First-principles data

crystal	symmetry	system	method	calculated direct band gap [eV]
titanium nickel tin	F-43m	same cell size and shape as HfNiSn	WC	1.151